Q: What does r2SCAN+SOC give for La2Zn2CdGa2 (space group C2/m, no. 12) (remark: doubtful: it includes the strain energy of another functional's geometry)?
A: The energy of mixing ΔE_mix (reference states: La2Zn3Ga2 and La2Cd3Ga2, both in space group C2/m) is -26.07 meV per atom.